Formula  Symmetry  Functional  Remark  S_undoped(300 K) with DOS scattering [uV/K]  S_undoped(600 K) with DOS scattering [uV/K]  S_undoped(900 K) with DOS scattering [uV/K]
AgIn3Sb2Te2  P-4m2, No. 115  r2SCAN with spin–orbit coupling  The undoped crystal's own electrons and holes change the coefficient by 10 μV/K or more up to 10¹⁹ per cm³ at 300 K, up to 10¹⁹ at 600 K and up to 10²⁰ at 900 K, and the second set's often at heavier doping and lower temperature too. Those values, of which some even have their sign reversed, hang on the gap, and on giving electrons and holes the same relaxation time. r2SCAN usually makes a gap too narrow. HSE06 gives these bands a gap of 0.27 eV  -64  -42  -32